| Crystal | Symmetry | System | Functional | Remark | Result |
|---|---|---|---|---|---|
| a shorted capacitor of wurtzite Al0.67Sc0.33N (0001) between Mo(110) electrodes | - | 8 cation planes thick, ordered alloy with zigzag chains of the rarer cation, bcc Mo strained to fit the film, single domain, with Ga in place of all the outermost cations at its top interface, polarized toward the top interface, planes counted from the interface that the polarization points away from | r2SCAN+rVV10 | not checked against measurements | DOS(E_F) of cation plane 7 0.013 per eV per cation; DOS(E_F) of cation plane 8 0.076 per eV per cation |
| trigonal Nb2N | P-31m | vacancy-mediated Ge diffusion, occupying the Nb lattice site, associated with a missing Nb atom | PBEsol on r2SCAN geometries | the same calculation in r2SCAN missed its lab check | diffusion activation energy at constant vacancy concentration 2.52 eV |
| alpha-Al2O3 | R-3c | interstitial W, net spin 1 μB at charge -1 and 0 μB at charge -2 | HISS | one charge is never the lowest (negative U); such values missed their lab check | energy released on relaxing charge state -1 from the equilibrium geometry of charge state -2 to its own 1.13 eV; S_HR in charge state -1, from the geometry of charge state -2 15; effective vibrational quantum ħΩ at charge -1 along the generalized coordinate Q between charge states -1 and -2 63 meV; energy released on relaxing charge state -2 from the equilibrium geometry of charge state -1 to its own 1.11 eV; S_HR in charge state -2, from the geometry of charge state -1 15; effective vibrational quantum ħΩ at charge -2 along the generalized coordinate Q between charge states -1 and -2 61 meV |
| slab model of the orthorhombic Pca21 Hf0.5Zr0.5O2 (101) surface (free-standing, 8 cation layers) | - | polarization along the c axis, alternating Hf/Zr layers, coverage of 3 HF per 37 Å² on each surface | r2SCAN+rVV10 | the same calculation in HSE06 missed its lab check; it may have no barrier to the lower form; sensitive to the arrangement of H; only metastable; the k-mesh can miss a band edge | depth of the bulk valence band maximum below the vacuum level of the positive polar face 5.99 eV; ionization energy from the bulk VBM at the negative polar surface 8.47 eV |
| rutile SnO2 | - | Mn-for-Sn substitution (MnSn), charge -1, spin 2, about C2h symmetry, nucleus: O with 2 Sn at 2.00 to 2.01 Å and 1 Mn at 2.12 Å, 2.12 Å from the atom with the most spin, mean of 2 alike | HSE | - | net p-electron spin within the atom's projector augmented-wave sphere 0.031 electrons |
| heavily oxygen-doped 3C-SiC (F-43m, doping concentration 1.5×10²¹ cm⁻³, 3.12% Si-site substitution) | - | ordered uncharged dopants of point symmetry mm2, r2SCAN-optimized lattice of the undoped material, spin-orbit effects ignored | r²SCAN | not checked against measurements; other states lie between the host-like edges | calculated doping-induced change in the separation of the host-like conduction and valence band edges 0.192 eV |
| Si | Fd-3m | Se on Si's site at the 90° Shockley partial, Burgers vector 1/6⟨112⟩, line along ⟨110⟩, glide plane (111), core structure: glide set, with the single-period reconstruction, one defect per 15.4 Å of line | r²SCAN | - | nearest-neighbor distance of Se at the dislocation core, charge state 0 2.42 Å; q_Löwdin(Se) at the dislocation core, defect charge q = 0 0.03 e; distance r from the core center, most stable site, charge state 0 1.5 Å; percentage excess in Voronoi volume, in the pristine core, at its preferred site in charge state 0 -1.2 % |
| Ga-Zn-O in the amorphous phase (Ga:Zn at. ratio 1:5) | - | Zn atom (bonded to 4 O at 1.95 to 2.09 Å) (the higher in coupling of 2 such), pristine, quenched model 6 | LAK on r2SCAN geometries | such values missed their lab check; a learned potential made the glass | ⁶⁷Zn NQCC (C_Q) 41.3 MHz |
| cubic Mo | Im-3m | decohesion at a (100) layer of chromium atoms substituting for molybdenum, Cr coverage 2.52 atoms nm⁻² or 1 per 4 primitive 1×1 cells, no net cell charge, cleavage through a 1.58 Å interlayer gap | r²SCAN | this method missed its lab check; r2SCAN probably overstates the clean faces' magnetism | relaxed ΔW_sep per Cr atom (bulk-to-surface E_seg, negative if embrittling) -0.98 eV; relative change in relaxed work of separation with respect to the pure crystal -5.8 % |
| CH3CH2CH2* dissociation to CH3CH2CH* + H* at the (100) surface of iridium | - | - | rev-vdW-DF2 | - | d_TS(C-H), breaking bond 1.53 Å; imaginary frequency of the transition state (magnitude, rigid slab) 678 cm⁻¹; net atomic Bader charges summed over the adsorbate in the transition state -0.07 e; ΔE_ZPE‡ for the forward reaction -0.10 eV |
| amorphous InGa3Zn2O8 capped with amorphous Al2O3 | - | Ga atom (bonded to 4 O at 1.81 to 1.89 Å; 2.4 Å from the defect's centre; 0.4 Å into the amorphous InGa3Zn2O8 from the interface) at an O vacancy (charge +2; 0.2 Å into the amorphous InGa3Zn2O8 from the interface) in a stack | HSE06 ΔSCF | atoms' shifts narrowly missed their lab check; one small model of the interface; includes a wider rearrangement of the stack | change in the same atom's Ga 2p binding energy on introducing the defect 0.50 eV |
| single Sn adatom at an A step (with a square microfacet) of Zn(0001) | - | - | transition-state theory on r2SCAN+rVV10 | this method missed its lab check on barriers | per-path rate constant for interlayer hopping down the step at 25 °C 250 s⁻¹; per-path rate constant for interlayer hopping down the step at 100 °C 24000 s⁻¹; per-path rate constant for interlayer hopping down the step at 250 °C 4.4e+06 s⁻¹; per-path rate constant for interlayer hopping down the step at 400 °C 8e+07 s⁻¹ |
| hexagonal ZrB2 | P6/mmm | (11-20) facet, stepped AlB2-type slab (15.8 Å thick, 5.49 × 7.10 Å lateral cell), one of its two surfaces, Zr at 0.78 Å depth below the top atom | r²SCAN | - | net Bader charge 1.74 e; d_min(Zr-B) 2.582 Å |
| amorphous-state ZrF4 | - | reaction Zr* + 4 F* + 3 SiBr4(g) → Zr vacancy + ZrFBr3(g) + 3 SiFBr3(g) at a top Zr atom (originally bonded to 6 F), lateral cell area of 1.39 nm² | ωB97M-V//r2SCAN+rVV10 | r2SCAN+rVV10 missed its lab check on which materials etch; one site of one small amorphous model | overall reaction energy per atom removed 2.01 eV |
| the gas-phase protolysis Ti(CH3)2Cp2 + HCl → Ti(CH3)Cp2Cl + CH4 | - | - | ωB97X-D3(BJ) | - | length of the newly formed Ti–Cl bond in the first product 2.32 Å; BO_Mayer(Ti–Cl) of the new bond in product 1 1.06; Hirshfeld atomic charge of titanium in product 1 0.32 e; newly formed H–C bond distance in product 2 1.10 Å; H-C Mayer BO (bond formed, product 2) 1.00 |
| Re adatom on a free-standing h-BN monolayer with a 21.8° 5-7 grain boundary with N-N bonds | - | at the site where it settles coming from above, 96 atoms per repeat unit of the sheet | r2SCAN+rVV10 | the cell has a second, opposite boundary | HOMO energy relative to the vacuum level on the atom's side -4.65 eV; lowest unoccupied level relative to vacuum on the atom side -2.79 eV |